AsGa4P3 [P-43m, #215], neutral As vacancy (VAs), 32-atom supercell / LDA (remark: doubtful) / net spin moment of the cell 0.000 μB / largest spin moment on one atom 0.000 μB